First-principles data

crystal, symmetry, case, functional, remark, result
post-reaction complex for the gas-phase ligand metathesis SiHCl₃ + AlI₃ → SiCl₃I + AlHI₂, -, spin singlet, ωB97M-V//ωB97X-D3(BJ), not checked against measurements, enthalpy at 298 K relative to the separated reactants 90.0 kJ/mol
polar orthorhombic (Pca21) ZrO₂ with Sc on 6.25% of the cation sites and compensating vacancies on 1.56% of the O sites, -, "film orientation (001), biaxial strain -2%, one Zr₃₀Sc₂O₆₃ SQS, switching path: uniform, via tetragonal", LDA, the same calculation in r2SCAN+rVV10 missed its lab check; real films switch at far lower fields, intrinsic coercive field from the path's steepest slope (forward) 10.0 MV/cm; intrinsic coercive field from the path's steepest slope (backward) 10.1 MV/cm
"amorphous multicomponent oxide with In, Ga and Zn cations in a mole ratio of 4:2:3", -, "In atom (neighbours O at 2.12, 2.13, 2.15 and 2.22 Å; H at 1.87 Å; nearest metal In at 3.10 Å; 1.87 Å from the defect) at an O vacancy holding one H (charge +1; as H on metal; the missing O was bonded to 2 In and 1 Zn; nearest metals In at 2.0 Å, Zn at 2.1 Å, In at 2.1 Å, Ga at 3.5 Å and In at 3.5 Å)", LAK ΔSCF on r2SCAN geometries, "not checked against measurements; a learned potential made the glass; without the cell's charged background, about 0.2 eV higher per unit of positive charge", core-level In 3d binding-energy shift (relative to its element's mean in the defect-free film) 0.70 eV
ruthenium–cadmium neutral-atom pair in isolation, -, "lowest potential curve found, separated-atom asymptote set to zero", scalar-relativistic PBE0, not checked against measurements, interaction energy (2.4 Å apart) -0.065 eV; interaction energy (2.6 Å apart) -0.382 eV
gas-phase reaction Co(mmp)3 → Co(mmp)2 + mmp, -, mmp: 1-methoxy-2-methyl-2-propoxo, a collision-limit estimate on ωB97M-V//PBE0-D3(BJ), not checked against measurements; a ground state's spin is unsure, log10 of an upper bound on the high-pressure rate constant in s⁻¹ (200 °C) 1.5; log10 of an upper bound on the high-pressure rate constant in s⁻¹ (300 °C) 5.0; log10 of an upper bound on the high-pressure rate constant in s⁻¹ (400 °C) 7.4
gas-phase dissociative ionization e⁻ + InMe(SH) → InMe + SH⁺ + 2 e⁻, -, -, B2GP-PLYP-D3(BJ)//ωB97X-D3(BJ), not checked against measurements, thermochemical threshold energy at 0 K 12.08 eV
amorphous Ta₂O₅ with 4.7 OH/nm², -, "reaction O-H* + Ru(PhEt)(Et-chd) → O-Ru(PhEt)(Et-chd·H)* (Ru(PhEt)(Et-chd) = (1-ethyl-1,4-cyclohexadiene)(ethylbenzene)ruthenium), surface cell area 1.27 nm²", HSE06-D3(BJ)//r2SCAN+rVV10, not checked against measurements; a structure isn't fully relaxed; one patch of a glass that a learned potential made; the path runs on past a lower product; the slab has a lower form, reaction energy (from the separated reactants to the adsorbed products) -1.12 eV
RP Sr₄Ti₃O₁₀, -, "(001) film at +1% biaxial strain, space group Fmm2, the ideal Ruddlesden-Popper cell's axes a ≤ b", r2SCAN+rVV10, "this method missed its lab check; functionals disagree on whether it's polar; the cell is polar, so this may be a frozen ferroelectric's response; r2SCAN+rVV10 missed a lab check of how strain shifts anatase's soft mode", soft-mode frequency along a 64 cm-1; soft-mode frequency along b 64 cm-1; soft-mode frequency along c 180 cm-1; soft-mode share of the ionic permittivity along a 0.56; soft-mode share of the ionic permittivity along b 0.56; soft-mode share of the ionic permittivity along c 0.28
clean GaAs(001)-β2(2×4), -, "reaction PH2C(CH3)3(g) → PHC(CH3)3* + H* (dissociative adsorption; PHC(CH3)3 goes to the Ga atom and H to the As atom) at a threefold atom at the trench's edge and the dimer atom that it bears (bare Ga and bare As), 2.55 nm² cell", HSE06-D3(BJ)//r2SCAN+rVV10, r2SCAN+rVV10 missed its lab check on barriers, activation barrier (from the adsorbed state) 1.39 eV; transition-state energy (relative to the separated reactants) -0.21 eV; reverse barrier 0.72 eV
B at the coincidence interface of Rh(111) with bcc Ta(110), -, "one solute atom per 0.75 nm², matched at 6:5 surface cells, rotated by 19.5°, Ta strained by -0.4% and -2.4%", r²SCAN, "not checked against measurements; an idealized interface, with no sites tried inside the Ta; the host has moments that may be an artifact; the conductor would break within itself first", free-surface segregation energy from an interstitial site in bulk Rh (negative if bound) (solute on the Rh fracture surface) -0.33 eV
NbTe₄, P4/mcc, r2SCAN lattice parameters and atomic positions, r2SCAN + Boltzmann transport with a constant mean free path, "this method missed its lab check; without dispersion, so weakly bound layers or chains may lie too far apart; so anisotropic that a polycrystal's value can lie far from the mean", ordinary weak-field Hall coefficient at 295 K (negative if electron-like) (field along a) -7.46 ×10⁻¹⁰ m³/C; ordinary weak-field Hall coefficient at 295 K (negative if electron-like) (field along c) -32.0 ×10⁻¹⁰ m³/C; ordinary weak-field Hall coefficient at 295 K (negative if electron-like) (averaged over directions) -15.6 ×10⁻¹⁰ m³/C
cyclo[C(CH₂CH₃)CH₂CH₂CH₂CH₂CH]_ads → cyclo[C(CH₂CH₃)CH₂CH₂CH₂CHCH]_ads + H_ads at the ruthenium (0001) surface, -, -, RPBE//rev-vdW-DF2, "the reactant is unbound in this method, so this means little", activation barrier from the adsorbed reactant 0.22 eV
the gas-phase dissociative electron attachment e⁻ + SnMe → Sn + CH3⁻, -, -, r2SCAN-D4//ωB97X-D3(BJ), not checked against measurements; an atom's spin-orbit lowering may be too small, thermochemical threshold energy at 0 K 2.24 eV
reaction MnCl(CO)₄(g) + e⁻ → MnCl(CO)₃⁻(g) + CO(g), -, -, ωB97M-V//ωB97X-D3(BJ), not checked against measurements; the double hybrid and the other functionals disagree, thermochemical threshold energy at 0 K -1.01 eV
second transition state in the aqueous cleavage of the Si-O bond of Si(NHSiH3)(OSiH3)(OH)-OSiH3 (a cluster model of silicon oxynitride) by acid hydrolysis with H3O⁺, -, "3 further explicit waters, etchant at 1 mol/L, associative path; at this point: H transfer", ωB97M-V/SMD//B3LYP-D4, -, Si-O Wiberg bond order (bond to the leaving group) 0.70; intrinsic atomic orbital charge on the central Si 1.86 e; intrinsic atomic orbital charge on the leaving O -1.01 e
Cu on W's site in free-standing monolayer 2H-WSe2, -, -, HSE, such values missed their lab check, transition level above valence band (-1/-2) 2.20 eV; transition level below conduction band (-1/-2) -0.13 eV; transition level relative to the vacuum level (-1/-2) -3.27 eV
wurtzite AlN(0001) capacitor with shorted RhAl(110) electrodes, -, "monodomain ferroelectric 8 cation layers thick, CsCl-type RhAl constrained to its in-plane lattice, abrupt interfaces", TASK on r2SCAN+rVV10 geometries, not checked against measurements; the electrode is strained by up to 6.4%; sensitive to the k-mesh, out-of-plane electric field in the film (negative if it opposes the polarization) -0.8 MV/cm
"amorphous multicomponent oxide with In, Ga and Zn cations in a mole ratio of 4:1:1", -, "O atom (bonded to 2 In and 1 Ga; to 3 In and 1 Ga without the defect; 3.66 Å from the defect) at interstitial H (charge -1; as H on metal; nearest metals In at 1.9 Å, In at 2.1 Å, In at 2.9 Å, In at 3.0 Å and Zn at 3.4 Å)", r²SCAN, "not checked against measurements; a learned potential made the glass; usually not the lowest form at this charge; without the cell's charged background, about 0.2 eV higher per unit of positive charge; with the core hole its sign may differ", initial-state O 1s binding-energy shift (relative to its element's mean in the defect-free film) -0.46 eV; initial-state O 1s binding-energy shift (relative to the same atom without the defect) -0.49 eV
an interstitial O2 molecule in amorphous In-Ga-Zn oxide (In:Ga:Zn = 1:4:1), -, "charge -1, as a superoxide ion, with O bonded to Ga at 2.05 Å, Zn at 2.13 Å, and O bonded to Ga at 2.22 Å", r²SCAN, a learned potential made the glass, "O-O bond length 1.315 Å; highest harmonic wavenumber of the defect's atoms, with the host held 1212 cm-1; mean Bader charge of that O -0.39 e"
"amorphous multicomponent oxide with In, Ga and Zn cations in a mole ratio of 1:1:2", -, "O atom (bonded to 1 In, 1 Ga and 1 Zn; 3.76 Å from the defect) at interstitial H (charge -1; as a hydroxyl; nearest metals Zn at 2.3 Å, Zn at 2.4 Å, In at 2.5 Å, Zn at 2.8 Å and Zn at 3.1 Å)", LAK on r2SCAN geometries, "such values missed their lab check; a learned potential made the glass; metals trap two of the electrons, and in HSE06 such forms are almost never as stable as charge +1", quadrupole coupling C_Q of ¹⁷O 3.31 MHz
m-ZrO₂, -, "B interstitial migration, path: the lowest for long-range travel along one line, charge +3", HSE, not checked against measurements, migration barrier 0.74 eV
reaction of [Sn(OH)₆]²⁻ with H₂O₂ in water to give [Sn(HO₂)(OH)₅]²⁻ and H₂O, -, "ligand, in any protonation state: peroxide", r2SCAN-D4/SMD//B3LYP-D4 with 12 explicit outer waters, "not checked against measurements, and ωB97M-V/SMD's mean absolute error on binding constants is 1.8 log units", log10 of the equilibrium constant at 25 °C 2.7
zinc-blende InP, F-43m, "Sc on In's site, neutral, 1e20 defects/cm³", HSE06 (partly with r2SCAN force constants) + T-matrix and Boltzmann transport, the same calculation in r2SCAN missed its lab check, lattice thermal conductivity at 300 K (with only the defect's mass change) 43.1 W/(m K); lattice thermal conductivity at 300 K (with only the defect's force-constant change) 38.9 W/(m K)
reaction [Cd(H₂O)₇]²⁺ + CH₂N₅⁻ ⇌ [Cd(CH₂N₅)(H₂O)₅]⁺ + 2 H₂O in aqueous solution, -, "ligand, in any protonation state: 5-aminotetrazolate", ωB97M-V/C-PCM//B3LYP-D4 with no outer waters, the same calculation in ωB97M-V/SMD missed its lab check, log10 of the binding constant at 25 °C 7.0
gas-phase dissociative ionization e⁻ + HfI(NMe2)3 → HfI(NMe2)2 + NMe2⁺ + 2 e⁻, -, -, ωB97M-V//ωB97X-D3(BJ), "not checked against measurements; a ground state's spin is unsure; the ion is taken intact, though it has a lower isomer", thermochemical threshold energy at 0 K 13.12 eV
the reaction Ti(N(CH3)2)2(NH2)(Cp)* → Ti(N(CH3)2)2Cp(NH)* + H* on N/Ti-terminated TiN(100), -, -, rev-vdW-DF2, -, N-H distance in the transition state (breaking bond) 1.39 Å; magnitude of the transition state's imaginary frequency (rigid slab) 1456 cm-1; net Bader charge on the adsorbate in the transition state -0.62 e; zero-point correction to the forward barrier -0.16 eV
6.25 cat.% Y-doped tetragonal ZrO₂ (P42/nmc) with 1.56% compensating plus 1.56% uncompensated vacancies on the O sites, -, "unstressed, disorder represented by a single Zr₃₀Y₂O₆₂ quasirandom cell", HSE06 on r2SCAN+rVV10 geometries, not checked against measurements, calculated band gap (counting any defect levels) 2.0 eV
perovskite SrTiO3 with 1 W for Ti and 1 Sr vacancy in 8 formula units, -, "lowest arrangement found, stress-free, space group R3", DD-PBE0 on r2SCAN+rVV10 geometries, not checked against measurements, calculated band gap 3.1 eV
α-cristobalite SiO2(101) with 4.9 single silanols per nm², -, "loss peak (mostly the O-H stretch of weakly hydrogen-bonded OH bonded to Si; the higher in wavenumber of 2 such) in the infrared difference spectrum (after less before, reacting groups only, field normal to the surface, 20 cm-1 line width) of the step Hf-O-H* + HfCl4 → Hf-O-HfCl3* + HCl (earlier: HfCl4 binds at O-H and loses Cl as HCl, then H2O replaces the grafted group's Cl with OH, releasing HCl (three times)), 1.6 nm² cell", r2SCAN+rVV10, such values missed their lab check in r2SCAN+rVV10; the product may have lower forms, harmonic wavenumber 3750 cm-1
a-GaZnO (Ga:Zn = 1:1), -, "O atom (bonded to 1 Ga and 2 Zn; 2.52 Å from the defect) at an O vacancy holding two H (charge +2; as one H on metal and a hydroxyl; the missing O was bonded to 2 Ga and 1 Zn; nearest metals Ga at 1.7 Å, Ga at 2.1 Å, Zn at 2.2 Å, Zn at 3.3 Å and Zn at 3.5 Å)", r²SCAN, such values missed their lab check; a learned potential made the glass, quadrupole coupling C_Q of ¹⁷O 4.62 MHz; field-gradient asymmetry η 0.68
"Cl2 adsorbed on 4H-SiC(0001), with one H on each top Si atom", -, "coverage 1.02 per nm², intact", ωB97M-V//r2SCAN+rVV10, not checked against measurements, adsorption energy (negative if bound) -0.13 eV
cyclo[CH2CHCHCHCHCH] adsorbed on Rh(111) precovered with 7.9 CO per nm², -, supercell area of 1.01 nm², RPBE//rev-vdW-DF2, the same calculation in rev-vdW-DF2 missed its lab check on clean surfaces, formation energy (against CH4(g) and H2(g)) 8.30 eV; change in adsorption energy from the clean surface (positive if weaker) 1.81 eV